Calculated properties

Task: estimate the DFT-PBEsol result for C2CrN2Ni5 (Cm, No. 8) (remark: doubtful: the cell and its end members may not have kept one structure).
Answer: E_mix (ref. Cr3CN and Ni3CN, both Cmcm) -47.95 meV atom⁻¹